{"formula": "orthorhombic ZrTaSi", "sg": "Imma", "xc": "r2SCAN+SOC", "atomic volume [Å3/atom]": 18}
{"formula": "cubic Ba2RuZnO6", "sg": "Fm-3m", "xc": "HSE06", "remark": "not the ground state; doubtful: the run may have ended in a false, metastable or unconverged electronic or spin state", "calculated bandgap energy [eV]": 0.0}